Calculations on trigonal GeSiC2 (space group P3m1, no. 156) ((0001) biaxial strain, ε∥ = +2%, ε⊥ = 0) with GW (G0W0 from PBEsol) yield a computed energy band gap of 2.46 eV.
Calculations on rhombohedral Ga7P4As2Sb (space group R3m, no. 160) (+0.75% [0001] uniaxial strain) with PBE yield a volume per atom of 23.0 A^3/atom.
Calculations on orthorhombic LaSbN2I2 (space group Pmm2, no. 25) (at 1 gigapascals) with PBE+D3(BJ) yield a volume per atom of 25.8 A^3/atom.
With r2SCAN, we obtain for orthorhombic Ti2CN (space group Pmm2, no. 25) (uniaxial ε_[010] = +1.6%, ε⊥ = 0) a density of states within about 0.2 eV of the Fermi energy of 0.638 states/eV per atom, an avg. Fermi velocity vF of 2.483 10⁵ m/s, a strain energy of 3.484 meV/atom and a uniaxial stress (tension positive) of 7.026 GPa.
With PBEsol, we obtain for W2C (space group Pbcn) a volume per atom of 12.3 A^3/atom.
With PBEsol, we obtain for monoclinic Bi3Sb (space group Pm, no. 6) (+0.75% [001] uniaxial strain) a strain energy of 0.285 meV/atom and a uniaxial stress (tension positive) of 0.413 GPa.
With LDA, we obtain for ZrSi4Ge5 (space group R3m) (remark: doubtful) a density of states within about 0.2 eV of the Fermi energy of 0.140 states/eV per atom.
With PBEsol, we obtain for trigonal NbSnC2 (space group P-3m1, no. 164) a volume per atom of 14.3 A^3/atom.
Calculations on trigonal TiMoSe3Te (space group P3m1, no. 156) with LDA (remark: doubtful: it includes the strain energy of another functional's geometry) yield an enthalpy of formation of -0.76 eV atom⁻¹.
With LAK, we obtain for CrVCN (space group P4/mmm) (remark: doubtful) a magnetic moment per atom of 0.47 μ_B/atom.
With PBE, we obtain for tetragonal YRu2Si2 (space group I4/mmm, no. 139) (at 12 gigapascals) a density of states within about 0.2 eV of the Fermi energy of 0.508 states/eV per atom.
With PBEsol, we obtain for cubic Zn4VN4 (space group P-43m, no. 215) (at 5 gigapascals) a volume per atom of 11.2 A^3/atom.